Simulation summary

1. Cu2Sn3, (0001) surface slab, about 13 Å thick, with Al for the outermost Sn: PBEsol avg. NN distance r_NN 2.594 Å, thickness between the outermost atoms 9.914 Å, d_NN between a substituted site and the rest of the film 2.560 Å
2. CuSnSb (P3m1): SevenNet-l3i5 (machine-learned potential) formation energy per atom 0.07 eV atom⁻¹
3. tetragonal TiRu2Pt2Al3 (P4mm): HSE06 DOS near E_F (about ±0.4 eV) 0.204 states/eV per atom
4. tetragonal Y4AgZn (P4/mmm), (101) slab, 10.2 Å film: rev-vdW-DF2 DOS near E_F (about ±0.2 eV) 1.426 states/eV per atom
5. TaMoS3Se (Cm): r2SCAN DOS near E_F (about ±0.2 eV) 0.478 states/eV per atom
6. tetragonal ScHfZn2 (P4/mmm), neutral V_Sc defect, 32-atom cell, from the pure elements: PBEsol ΔE_f 2.39 eV
7. orthorhombic BaSbO2Cl (Cmcm), (100) slab, 11.6 Å film: MACE-MPA-0+D3(BJ) (machine-learned potential) E_surf 1.01 J/m^2
8. Ca2NiC2 (P-3m1), neutral C vacancy, 30-atom cell: TASK DOS near E_F (about ±0.4 eV) 0.466 states/eV per atom
9. hexagonal MgPd3Au3 (P6_3/m), (0001) slab, 9.3 Å film: r2SCAN+D3(BJ)-ATM DOS near E_F (about ±0.2 eV) 0.250 states/eV per atom
10. SrNi4O8 (R-3m), S substituting for Ni (site 1 of 2), 1 in 8: HSE03 total magnetization of the cell 5.893 Bohr magnetons, maximum spin magnetic moment on a single atom 1.731 Bohr magnetons
11. LaPdIn4 (P21/m), Ga substituting for In (6-fold site), 1 in 16: r2SCAN energy of substitution 0.32 eV
12. monoclinic AgHg2GaS2Se2 (Cm): PBEsol shear modulus (VRH average) 15.36 GPa, Hill-averaged Young's modulus 41.68 GPa, Hill-averaged Poisson ratio 0.357, polycrystalline P-wave velocity 3.201 km s⁻¹, transverse wave speed c_T in a polycrystalline solid 1.509 km s⁻¹, Θ_D (elastic) 173.7 K